Computed values

When Zn2LaSi2 [No. 123] is calculated with SCAN+rVV10, the density of states within about 0.2 eV of the Fermi level is 0.295 states/eV per atom.
When SrPdP [No. 109] (ε = -1.5% along [100], all other strain components zero) is calculated with HSE12, the density of states within about 0.2 eV of the Fermi level is 0.310 states/eV per atom, the energy relative to the unstrained cell is 1.947 meV/atom and the uniaxial stress, positive in tension is -1.917 GPa.
We ran PBEsol on TiS [No. 194] (-1.2% [1-100] uniaxial strain) and found that its density of states within about 0.2 eV of the Fermi level is 0.533 states/eV per atom, its mean Fermi velocity is 2.774 10⁵ m/s, its energy relative to the unstrained cell is 0.946 meV/atom and its uniaxial stress, positive in tension is -2.081 GPa.
When Hf2RuPd [No. 225] is calculated with optB88-vdW, the density of states within about 0.2 eV of the Fermi level is 0.754 states/eV per atom, the mean Fermi velocity is 4.361 10⁵ m/s, the shear modulus (Hill average) is 39.25 GPa, the Young's modulus (Hill average) is 109.8 GPa, the elastic constant C11 is 207.5 GPa and the elastic constant C12 is 168.1 GPa.